First-principles data

[r²SCAN+rVV10] interface between Ag (111) and YAlO3 (100) (orthorhombic perovskite type): spacing = 2.28 Å
[r²SCAN+rVV10 with HSE06 band edges] cubic ScSe (100) on orthorhombic Sb2Se3 (100) (remark: this method failed a lab check: a barrier's change between two metals on one substrate): electron barrier = 0.0156 eV, hole barrier = 1.33 eV
[r²SCAN+rVV10 with HSE06 band edges] HfNCl/Bi2Te3 heterobilayer: electron barrier from the lower sheet into the upper = 0.892 eV
[r²SCAN+rVV10 with HSE06 band edges] P21/m Bi2In4S9(001) on F-43m AlSb(110): valence offset (film less substrate) = -1.51 eV, conduction offset (film less substrate) = -0.758 eV